Calculations on intermetallic Sc3AuGa2 (space group P4/mmm) with r²SCAN yield an electrons per atom (filled shells, Ga 4p) of 2.5 and a band centre from the Fermi level (filled shells, Ga 4p) of -2.75 eV.

Calculations on Ti4V3Mo4 (space group C2/m) with r²SCAN yield an electrons per atom (filled shells, Ti 3d) of 2.9, a band centre from the Fermi level (filled shells, Ti 3d) of -1.56 eV, an electrons per atom (filled shells, V 3d) of 3.9, a band centre from the Fermi level (filled shells, V 3d) of -1.53 eV, an electrons per atom (filled shells, Mo 4d) of 5.5 and a band centre from the Fermi level (filled shells, Mo 4d) of -2.06 eV.

With r²SCAN+rVV10, we obtain for thallium gold thorium telluride (TlAuThTe3) (space group Cmcm) an electrons per atom (filled shells, Tl 6s) of 1.9, a band centre from the valence band top (filled shells, Tl 6s) of -4.94 eV, an electrons per atom (filled shells, Tl 6p) of 1.1, an electrons per atom (filled shells, Au 5d) of 9.7, a band centre from the valence band top (filled shells, Au 5d) of -4.05 eV and an electrons per atom (filled shells, Th 6d) of 2.5.

Calculations on barium zirconium oxide (Ba2Zr2O5) (space group Imma) with r²SCAN yield an electrons per atom (filled shells, Ba 5p) of 5.9, a band centre from the Fermi level (filled shells, Ba 5p) of -14.13 eV, an electrons per atom (filled shells, Zr 4d) of 2.0, a band centre from the Fermi level (filled shells, Zr 4d) of -5.50 eV, an electrons per atom (filled shells, O 2p) of 5.0 and a band centre from the Fermi level (filled shells, O 2p) of -5.48 eV.